crystal & space group & system & functional & remark & result \\
\hline
zinc-blende ZnS(110) at 1 ML H$_{2}$S (one per top Zn), a third of it split into SH and H & - & N atom (in C6H7N; bonded to 2 H and C, and to Zn of the surface; donating an H bond to S) of reacted aniline (bonded to the surface, from which H2S came loose), θ = 0.82 nm⁻² & r²SCAN+rVV10 & the surface is metastable, as it has a lower form; other products may be lower & shortest N–H bond length 1.02 Å; largest bonded N–H distance 1.03 Å; bonded N–C distance 1.44 Å; bond length between adsorbate N and surface Zn 2.08 Å; H···acceptor distance of the hydrogen bond donated to S 2.50 Å; z coordinate relative to the highest non-hydrogen atom of the slab without adsorbate -0.4 Å \\
second intermediate in the aqueous cleavage of the Si-Si bond of SiH3-SiH3 (a cluster model of silicon) by F⁻ & - & 4 further explicit waters, etchant at 1 mol/L, associative path; at this point: with the bond broken and a new group on the center & B3LYP-D4/C-PCM & - & Si–Si distance to the leaving group 4.090 Å; d(Si–F) of the new bond 1.666 Å; angle between the newly formed bond and the leaving-group bond 97 degrees \\
Ru(CH3NC(CH3)NCH2)(Me-amd) adsorbed on Ru(10-15) & - & Me-amd: N,N'-dimethylacetamidinate & rev-vdW-DF2 & - & shortest Ru_ads–Ru_surf distance 2.48 Å; nearest-neighbour N_ads–Ru_surf distance 2.10 Å; Ru-C bond length of the adsorbed species 2.07 Å; maximum C-N bond length within the adsorbate 1.47 Å; carbon–carbon bond length in the adsorbate 1.50 Å; Ru-N bond length of the adsorbed species 2.19 Å \\
Hf1 N1 & Fm$\bar{3}$m & fully relaxed (111)[11$\bar{2}$] shear deformation & RPBE & past the first instability in r2SCAN & Cauchy shear stress at 28% shear strain 34.0 GPa; Cauchy shear stress at 31.5% shear strain 35.0 GPa; Cauchy shear stress at 35% shear strain 36.0 GPa; Cauchy shear stress at 38.5% shear strain 36.3 GPa; Cauchy shear stress at 42% shear strain 36.3 GPa; Cauchy shear stress at 45.5% shear strain 35.6 GPa \\
monoclinic ZrO$_{2}$ & P2$_{1}$/c & Nb$_{\mathrm{Zr}}$-Ga$_{\mathrm{Zr}}$, most stable configuration of each charge state & HSE06 & not checked against measurements & relaxation volume of the defect with charge 0 -6.3 Å³; rate of change of formation energy with (001) in-plane biaxial tensile strain at charge 0 210 meV/%; strain coefficient of the formation energy for uniaxial stress along [100], tension positive, charge state q = 0 51 meV/% \\
α-cristobalite SiO$_{2}$(101) surface with 4.9 single silanol groups per nm² & - & band of the symmetric N-C stretch of CH3 bonded to N (mixed with the rock of CH3 bonded to N; Si-N stretch of N bonded to two C and Si; the higher in wavenumber of 2 such; one mode per cell) at the reacting site after the step O-H* + SiMe2(NMe2)2 → O-SiMe(NMe2)2* + CH4, A$_{cell}$ = 1.6 nm² & GGA-PBEsol & not checked against measurements; the product may have lower forms & absolute IR intensity A per cell (E-field perpendicular to the surface) 53 km/mol \\
polar o-Hf$_{0.5}$Zr$_{0.5}$O$_{2}$ with 6.25% of the cations replaced by Sr and 3.12% of the O sites left vacant as compensation & - & coherent with the (001) plane of the polar phase at 0% biaxial strain, in its own most stable orientation, one SQS supercell (Hf$_{15}$Zr$_{15}$Sr$_{2}$O$_{62}$) & r²SCAN+rVV10 & not checked against measurements & total energy relative to the ferroelectric orthorhombic (Pca2_1) film 0.0 meV per formula unit \\
freestanding corundum-type Ga$_{2}$O$_{3}$ (α phase, R$\bar{3}$c) nanosheet with (10$\bar{1}$0) faces and a thickness of 10 cation layers & - & H$_{2}$O adsorbed on both surfaces at 7 per 67 Å² each, indexed to lattice parameters 5.0, 5.0 and 13.4 Å & r²SCAN+rVV10 & not checked against measurements; some molecules are loosely bound and turn easily; sensitive to the arrangement of H & ECoN in cation layer 7 (numbered from the side with the higher vacuum level) 5.7; ECoN in cation layer 8 (numbered from the side with the higher vacuum level) 5.7; ECoN in cation layer 9 (numbered from the side with the higher vacuum level) 5.7; ECoN in cation layer 10 (numbered from the side with the higher vacuum level) 5.7 \\
Rh adatom on single-layer 1T-ZrS$_{2}$ & - & - & GGA-PBEsol & the same calculation in r2SCAN+rVV10 missed its lab check on barriers & minimum activation energy for surface diffusion by hopping 1.094 eV \\
aqueous [Ti(C6H4O2)2(OH)2]²⁻ & - & distorted octahedral, singlet, ligand bound by 4 phenolic O; ligand, in any protonation state: catecholate & B3LYP-D4/C-PCM with no outer waters & - & shortest bond length from Ti to the ligand's phenolic O 1.986 Å; longest bond length from Ti to the ligand's phenolic O 2.029 Å; minimum titanium–oxygen bond length to an OH ligand 1.902 Å; longest Ti–O(hydroxide) bond length 1.927 Å \\
polar orthorhombic Hf$_{0.5}$Zr$_{0.5}$O$_{2}$ (No. 29) with 3.12% of the anions replaced by N and 1.56% of the O sites vacant to balance charge & - & (111) film, -2% epitaxial strain, one Hf$_{16}$Zr$_{16}$O$_{61}$N$_{2}$ SQS supercell & r²SCAN+rVV10 & not checked against measurements & a-axis lattice parameter 5.207 Å; unit-cell dimension along the b axis 5.009 Å; c lattice parameter 5.054 Å \\
hydroxylated rutile-phase SnO$_{2}$(110) with 4.7 on-top OH and 4.7 bridging OH per square nanometre & - & surface O atom (bonded to 2 Sn, and to In of the adsorbate; 0.7 Å below the adsorbate-free surface's top heavy atom) beside the adsorbed product of the step O-InMe2* + H2O → O-InMe(OH)* + CH4 (earlier: InMe3 binds at O-H and loses Me as CH4), θ = 0.78 nm⁻² & PBEsol ΔSCF on r²SCAN+rVV10 geometries & its lab check passed, but had no case like this; the product may have lower forms & O 1s binding energy (referenced to the vacuum level of the adsorbate-free surface, calibrated to one measured line) 536.12 eV; O 1s binding energy shift relative to the substrate peak 0.18 eV \\
MoP(PF$_{3}$)$_{4}$ bound to the (001) face of β-Mo$_{2}$N terminated by both molybdenum and nitrogen & - & - & rev-vdW-DF2 & a pose with a barely broken bond is lower; some starts fell apart, so it may be short-lived & nearest-neighbour Mo_ads–N_surf distance 2.36 Å; shortest Mo_ads–Mo_surf distance 2.95 Å; nearest-neighbour F_ads–Mo_surf distance 2.40 Å; nearest-neighbour P_ads–Mo_surf distance 2.49 Å; maximum Mo-P bond length within the adsorbate 2.72 Å; maximum F-P bond length within the adsorbate 1.67 Å \\
an extra Li atom in amorphous HfAl2O5 & - & charge +1, mean over cells & PBEsol on r²SCAN geometries & not checked against measurements; a learned potential made the glass & migration barrier over 10 Å from the lowest-energy site 1.84 eV \\
m-HfO$_{2}$ & - & W$_{\mathrm{Hf}}$-Lu$_{\mathrm{Hf}}$, most stable configuration of each charge state & DD-r²SCAN & not checked against measurements & relaxation volume of the defect with charge 0 0.4 Å³ \\
vitreous Zr$_{2}$Al$_{2}$O$_{7}$ & - & one N2 molecule, most stable location in one simulation box, center-to-nearest-atom distance in undisturbed glass: 2.51 Å, shortest contact: N···Al 2.16 Å & r²SCAN+rVV10 & not checked against measurements; a learned potential made the glass; for the intact gas, which may also react with the glass & insertion energy (from the gas phase, negative when bound) 0.88 eV; ZPE correction to E$_{sol}$ 0.09 eV \\
amorphous Ga-Zn mixed oxide with a molar Ga-to-Zn ratio of 5:1 & - & Ga atom (bonded to 5 O; 3.84 Å from the defect) at an O vacancy holding one H (charge +1; as H on metal; the missing O was bonded to 3 Ga; nearest metals Ga at 1.7 Å, Ga at 1.8 Å, Ga at 2.6 Å, Ga at 3.3 Å and Ga at 3.4 Å) & r²SCAN & not checked against measurements; a learned potential made the glass; includes a lasting rearrangement of the glass; without the cell's charged background, about 0.2 eV higher per unit of positive charge; with the core hole its sign may differ & Ga 1s BE shift (initial state only) vs. mean Ga BE of the defect-free film 0.22 eV; defect-induced initial-state shift in the Ga 1s binding energy of the same atom 0.12 eV \\
amorphous Ga-Zn mixed oxide with a molar Ga-to-Zn ratio of 1:2 & - & O atom (bonded to 2 Ga and 1 Zn; 3.54 Å from the defect) at interstitial H (charge -1; as H on metal; nearest metals Zn at 1.7 Å, Zn at 1.7 Å, Zn at 2.6 Å, Ga at 2.7 Å and Zn at 2.7 Å) & r²SCAN & such values missed their lab check; a learned potential made the glass; usually not the lowest form at this charge & oxygen-17 quadrupolar coupling C_Q 4.74 MHz; electric-field-gradient (EFG) asymmetry η 0.72 \\
c-BP & - & Mo$_{\mathrm{i}}$ defect, neutral charge state & r²SCAN + T-matrix and Boltzmann transport & this method missed its lab check; may not be converged in the phonon mesh; rough, as it's largely extrapolated to long waves; rough, as an atom is too loosely held to be harmonic & phonon thermal conductivity at room temperature and a defect density of 1 × 10²¹ cm⁻³ 16.2 W/m-K \\
As1 Ga1 & - & Ga$_{\mathrm{As}}$-B$_{\mathrm{Ga}}$, charge -1, spin 1/2, about Cs symmetry, nucleus: As with 4 Ga at 2.45 to 2.46 Å, 4.1 Å from the atom with the most spin, mean of 2 alike & DD-PBE0 on HSE06 geometries & - & integrated spin magnetization in the atom's Voronoi volume 0.019 electrons \\
amorphous In-Ga-Zn oxide (In:Ga:Zn = 4:1:1) & - & In atom (bonded to 6 O; to 5 O without the defect; 2.72 Å from the defect) at interstitial H (charge -1; as a hydroxyl; nearest metals Zn at 2.4 Å, In at 2.6 Å, In at 2.7 Å, In at 3.0 Å and In at 3.3 Å) & r²SCAN & such values missed their lab check, which had only other elements; a learned potential made the glass; metals trap two of the electrons, and in HSE06 such forms are almost never as stable as charge +1; includes a lasting rearrangement of the glass & nuclear quadrupole interaction constant C_Q(¹¹⁵In) -114 MHz; electric-field-gradient (EFG) asymmetry η 0.35 \\
regular Si-Si bond with added NH near the interface of SiO2 on relaxed Si0.25Ge0.75(001) & - & distance from interface 2 into the Si$_{0.25}$Ge$_{0.75}$: 0.7 Å & HISS & one site in one model; one charge is only metastable; a lower structure may be missing; its rebonding leaves an atom further out short of a bond; the same calculation in HSE06 missed its lab check & thermodynamic charge transition level ε(0/-1) referenced to the Si$_{0.25}$Ge$_{0.75}$ valence band maximum 2.64 eV; thermodynamic charge transition level ε(0/-2) referenced to the Si$_{0.25}$Ge$_{0.75}$ valence band maximum 1.96 eV; thermodynamic charge transition level ε(-1/-2) referenced to the Si$_{0.25}$Ge$_{0.75}$ valence band maximum 1.28 eV \\
reactant complex of the gas-phase abstraction Pt(MeCp)(CH3)3 + F → Pt(MeCp)(CH2)(CH3)2 + HF & - & calculated as a doublet & ωB97X-D3(BJ) & - & ΔS(298 K, 1 bar) relative to separated reactants -113.6 J/(mol K); r(Pt–F) for the extra bond linking the two reactants 2.04 Å; Pt-F Mayer bond order (extra bond between the reactants) 0.50; Hirshfeld fragment charge (first reactant) 0.40 e; fragment spin population of reactant 1 0.98 \\
SiC & P63mc & C vacancy at the Si core of the Frank partial of vacancy type, 4H polytype, Burgers vector 1/4[0001], line along ⟨11-20⟩, fault plane (0001), lowest core structure found, one defect per 12.3 Å of line & HSE06 on r²SCAN geometries & not checked against measurements & equilibrium charge state q at the dislocation core for E$_{F}$ = E$_{VBM}$ + E$_{g}$/2 0.00 e; equilibrium charge state q in the bulk for E$_{F}$ = E$_{VBM}$ + E$_{g}$/2 2 e; charge transition level ε(+2/+1) at the dislocation core, relative to the bulk VBM 0.99 eV; charge transition level ε(+1/0) at the dislocation core, relative to the bulk VBM 1.23 eV; Fermi level above the bulk VBM at which the defect in the bulk changes between charge states +2 and +1 1.66 eV; Fermi level above the bulk VBM at which the defect in the bulk changes between charge states +1 and 0 1.70 eV \\